formula & symmetry & case & method & remark & result \\
\hline
subsurface interstitial O under the Si/Ti-terminated C54-TiSi2(131) surface & - & axes a < b < c, the most weakly bound atom of an adsorbed layer of 9.5 O atoms/nm² (7 per cell), with the others left on the surface, most stable site up to 2.15 Å deep & rev-vdW-DF2 & - & h_O above the clean-surface top atomic plane -0.35 Å; O–Si NN distance 1.79 Å; O–Ti NN distance 2.01 Å; distance d_O–O to the nearest neighbouring O of the overlayer 2.42 Å; atoms-in-molecules (AIM) charge of oxygen -1.58 e \\
single H atom on RuSi (CsCl type) (110) terminated by both Ru and Si, with 7.2 preadsorbed Cl per nm² & - & 0.97 nm² cell & rev-vdW-DF2 & this method missed its lab check on clean surfaces & E$_{f}$ [reference species: H$_{2}$(g)] -0.05 eV; change in adsorption energy relative to the clean surface (positive = weaker binding) 0.18 eV \\
substrate-free TiO$_{2}$ film (tetragonal rutile, P42/mnm) with (110) orientation and 6 layers of cations & - & 2×1 cell, bare, doped with 2 Sc for Ti and 1 O vacancy per 38 Å² cell, dopants in the second cation layer & r2SCAN on r2SCAN+rVV10 geometries & not checked against measurements & solution energy (taking up bixbyite Sc2O3 and giving off rutile TiO2) 0.900 eV per Sc; doping-induced change in the vacuum level difference (dopant-side surface minus opposite surface) -0.49 eV \\
W & Im$\bar{3}$m & F atom adsorption on the (110) surface, unreconstructed, with the step along [1-11], on the vicinal (5 4 -1) surface with terraces 11.6 Å wide, one F per 8.2 Å of step, with F in the terrace's middle, bonded to 3 W of the terrace & RPBE on rescaled PBEsol geometries & not checked against measurements & energy relative to the most stable terrace site 0.23 eV \\
outward diffusion of N at the Pt(111) surface & - & the most weakly bound atom of an adsorbed layer of 10.6 N atoms/nm² (5 per cell), with the others left on the surface, from its most stable site 2.15 to 4.3 Å deep to that up to 2.15 Å deep & RPBE + harmonic transition-state theory on rescaled rev-vdW-DF2 geometries and vibrations & not checked against measurements & base-10 logarithm of the rate constant in s⁻¹ at 200 °C -4.7; base-10 logarithm of the rate constant in s⁻¹ at 300 °C -1.5; base-10 logarithm of the rate constant in s⁻¹ at 400 °C 0.7 \\
ferroelectric orthorhombic HfO$_{2}$ & - & complex of Zr replacing Hf and Si replacing Hf, charge -1, spin 1/2, about C1 symmetry, nucleus: O with 3 Hf at 2.08 to 2.14 Å, 2.61 Å from the atom with the most spin & DD-PBE0 on HSE06 geometries & the electron may be partly the host's own & ¹⁷O A$_{iso}$ -48.1 MHz; ¹⁷O anisotropic HFCC A$_{aniso}$ (A∥ = A$_{iso}$ + 2A_aniso) -5.07 MHz; quadrupolar coupling constant χ of oxygen-17 -1.23 MHz; Voronoi atomic spin population ρ 0.051 electrons \\
amorphous In-Ga-Zn oxide (In:Ga:Zn = 1:4:1) & - & O atom (bonded to 2 Ga and 1 Zn; 2.50 Å from the defect) at an O vacancy holding one H (charge -1; as H on metal; the missing O was bonded to 2 Ga and 1 Zn; nearest metals Ga at 1.5 Å, Ga at 1.5 Å, Zn at 2.1 Å, Zn at 3.5 Å and Zn at 3.6 Å) & DFT (r2SCAN) & not checked against measurements; a learned potential made the glass; metals trap two of the electrons, and in HSE06 such forms are almost never as stable as charge +1; without the cell's charged background, about 0.2 eV higher per unit of positive charge; with the core hole its sign may differ & initial-state O 1s core-level binding energy shift relative to the O average in the defect-free film -0.29 eV; initial-state chemical shift of the O 1s XPS binding energy from the same atom's defect-free value -0.37 eV \\
dissociation of adsorbed RuCl2(CO)3 into adsorbed RuCl(CO)3 and Cl on the Al/Ru-terminated RuAl(110) surface & - & - & optB88-vdW//rev-vdW-DF2 & this method puts whole depositions too far uphill & surface reaction energy ΔE, each adsorbate in its own cell -0.69 eV \\
the reaction HfCp2NCl* → HfCp2N* + Cl* on Hf/N-terminated HfN(100) & - & - & harmonic transition-state theory on optB88-vdW//rev-vdW-DF2 & the same calculation in rev-vdW-DF2 missed its lab check on barriers & log10 of the forward rate coefficient in s⁻¹ at 200 °C 3.4; log10 of the forward rate coefficient in s⁻¹ at 300 °C 5.0; log10 of the forward rate coefficient in s⁻¹ at 400 °C 6.1 \\
short-circuited TaN(111)/Hf$_{0.5}$Zr$_{0.5}$O$_{2}$(001)/TaN(111) capacitor with a polar Pca2_1 film and Ta-terminated electrodes & - & 8 cation planes thick, ordered alloy, rock-salt TaN strained to fit the film, abrupt single-domain model, polarization counted from cubic fluorite, with 1/2 O added for each outermost cation at its top interface, polarized away from the top interface & PBEsol with a finer k-mesh on r2SCAN+rVV10 geometries & not checked against measurements; an electrode reconstructed; an electrode reconstructed in the reference capacitor; includes any change in the interface's reconstruction & oxidation energy of the stoichiometric interface (relative to O$_{2}$ at 0 K, uncorrected) -5.09 eV per O added \\
CH$_{3}$* → CH$_{2}$* + H* on CoSi(100), Co/Si termination, 6.8 CH$_{3}$ per nm² precoverage & - & 1.17 nm² cell & r2SCAN+rVV10//rev-vdW-DF2 & the same calculation in rev-vdW-DF2 missed its lab check on clean surfaces' barriers; the slab's lower magnetic state isn't used & transition-state energy relative to that on the clean surface, both referenced to the gas phase 0.81 eV \\
α-cristobalite SiO$_{2}$(101) with a single-silanol density of 4.9 nm⁻² & - & reaction La-O-H* + AlMe3 → La-O-AlMe2* + CH4 (next cycle's ligand exchange; following O-H* + LaCp3 → O-La(C5H5)2* + CpH and then O-La(C5H5)2* + H2O → O-La(C5H5)(OH)* + CpH and then O-La(C5H5)(OH)* + H2O → O-La(OH)2* + CpH; the grafted La is bonded to two O and two OH of the surface), 1.63 nm² cell & transition-state theory on rev-vdW-DF2//r2SCAN+rVV10 & r2SCAN+rVV10 missed its lab check on barriers; the starting surface has a lower form & decadic logarithm of the unimolecular rate constant (s⁻¹) for reaction of the adsorbed complex at 100 °C 0.8; decadic logarithm of the unimolecular rate constant (s⁻¹) for reaction of the adsorbed complex at 200 °C 3.5; decadic logarithm of the unimolecular rate constant (s⁻¹) for reaction of the adsorbed complex at 300 °C 5.3; decadic logarithm of the unimolecular rate constant (s⁻¹) for reaction of the adsorbed complex at 400 °C 6.6 \\